Computed values

1. Ru(0001), with a quarter layer of O in hcp hollows (2×2), Cl atom (bonded to Si, and to Ru of the surface; Cl-Si 2.20 Å, Cl-surface Ru 2.56 Å) of intact adsorbed Si2Cl6, coverage 0.99 per nm²: r²SCAN ΔSCF on r²SCAN+rVV10 geometries (remark: its lab check passed, but had no case like this; at best metastable, as a reacted form is lower) core-level Cl 2p3/2 binding energy (from the Fermi level, calibrated to one measured line) 199.04 eV
2. SiO₂(101) (α-cristobalite, single SiOH: 4.9 nm⁻²), Cl atom (in Cl3H2HfO3Ti; bonded to Ti; accepting an H bond from O; one of 3 alike) of the adsorbed product of the step Hf-O-H* + TiCl4 → Hf-O-TiCl3* + HCl (earlier: HfCl4 binds at O-H and loses Cl as HCl, then H2O replaces the grafted group's Cl with OH, releasing HCl (three times)), coverage 0.61 per nm²: HSE06 ΔSCF on r²SCAN+rVV10 geometries (remark: its lab check passed, but had no case like this; the product may have lower forms) core-level Cl 2p3/2 binding energy (from the vacuum level of the adsorbate-free surface, calibrated to one measured line) 204.52 eV
3. Al₂O₃ (amorphous, 7.2 surface F per nm²), Cl atom (bonded to Al of the surface) of reacted BCl3 (split into BCl2 (on O) and Cl (on Al)), coverage 0.90 per nm²: PBEsol ΔSCF on r²SCAN+rVV10 geometries (remark: its lab check passed, but had no case like this; one small patch, and a learned potential made the glass; the surface is metastable, as it has a lower form; other products may be lower) core-level Cl 2p3/2 binding energy (from the vacuum level of the adsorbate-free surface, calibrated to one measured line) 205.35 eV
4. OH-terminated amorphous InGaZnO₄ (6.9 OH nm⁻²), Cl atom (bonded to Mo) of intact adsorbed MoO2Cl2, coverage 0.86 per nm²: HSE06 ΔSCF on r²SCAN+rVV10 geometries (remark: its lab check passed, but had no case like this; one small patch, and a learned potential made the glass; the surface is metastable, as it has a lower form; partly dissociated, with a bond stretched by over 18%; at best metastable, as a reacted form is lower; a bond of the surface opens) core-level Cl 2p3/2 binding energy (from the vacuum level of the adsorbate-free surface, calibrated to one measured line) 203.62 eV
5. bare RuAl(110) surface, Cl atom (bonded to Zr, and to Ru of the surface; one of 4 alike) of intact adsorbed ZrCl4, coverage 1.00 per nm²: r²SCAN ΔSCF on r²SCAN+rVV10 geometries (remark: its lab check passed, but had no case like this) core-level Cl 2p3/2 binding energy (from the Fermi level, calibrated to one measured line) 198.50 eV
6. bare Ir(111) surface, Cl atom (in Cl3OW; bonded to W, and to Ir of the surface; Cl-W 2.48 Å, Cl-surface Ir 2.43 Å) of reacted WOCl4 (split into Cl3OW (on Ir) and Cl (on Ir)), coverage 0.98 per nm²: RPBE ΔSCF on r²SCAN+rVV10 geometries (remark: its lab check passed, but had no case like this; other products may be lower) core-level Cl 2p3/2 binding energy (from the Fermi level, calibrated to one measured line) 198.51 eV
7. bare CoSi2(111), ending in a Si-Co-Si trilayer, Cl atom (bonded to Si and Co of the surface) of reacted TaCl5 (split into Cl3Ta (on Co and Si), Cl (on Si) and Cl (on Co and Si)), coverage 0.91 per nm²: RPBE ΔSCF on r²SCAN+rVV10 geometries (remark: its lab check passed, but had no case like this; other products may be lower) core-level Cl 2p3/2 binding energy (from the Fermi level, calibrated to one measured line) 198.75 eV
8. O(2×1)/Mo(110) with threefold-hollow adsorption at θ_O = 0.5, Cl atom (in Cl3Ti; bonded to Ti, and to Mo of the surface) of the adsorbed product of the step TiCl4 → TiCl3* + Cl*, coverage 0.89 per nm²: r²SCAN ΔSCF on r²SCAN+rVV10 geometries (remark: its lab check passed, but had no case like this; the product may have lower forms) core-level Cl 2p3/2 binding energy (from the Fermi level, calibrated to one measured line) 198.77 eV